{"compound": "α-cristobalite SiO2(101) surface with 4.9 single silanol groups per nm²", "system": "band of the antisymmetric deformation of CH3 bonded to C (mixed with the scissor of CH2 bonded to C and N; 13 modes per cell) at the reacting site after the step O-H* + Hf(NEt2)4 → O-Hf(NEt2)3* + HNEt2, lateral cell size 1.6 nm²", "method": "r2SCAN+rVV10", "remark": "the product may have lower forms", "contrib. of named motion to band [%]": 76}